| compound | symmetry | case | theory | result | experiment |
|---|---|---|---|---|---|
| CdZn3S4 | P-43m | temperature: 300, carriers: holes, doping: 19 | DFT-r2SCAN | hole drift mobility along the second-best axis at T = 300 K from AMSET 20 cm2/V·s; relative contribution of polar optical phonons to hole scattering in the pure crystal at 300 K 91 %; polar optical phonon scattering rate of holes in the pure crystal at 300 K 79.8 per ps; AMSET carrier mobility at a p-type doping level of 10¹⁹ cm⁻³ and T = 300 K 20 cm2/V·s; AMSET electrical conductivity at 300 K for a hole concentration of 10¹⁹ cm⁻³ 32 S/cm; p-type PF_max (AMSET, best axis, 300 K) 30.0 μW/(cm K²) | - |
| chalcopyrite AlCuTe2 | - | - | HSE06, on the structure from r2SCAN, of the electrons alone, at long wavelengths | Δn (HSE06) 0.003; refractive index from the HSE06 hybrid functional 2.794 | refractive index 3.3 (chalcopyrite) |
| CuO4Y2 | Cmce, No. 64 | - | r2SCAN+U | theoretical VBM–CBM gap 1.4 eV | - |
| PdAsS | P213 | - | Meep, on r2SCAN | polarization extinction ratio (PER) of the wire grid at 248 nm 21.8 dB; 248 nm transmittance as a wire-grid polarizer 43 % | - |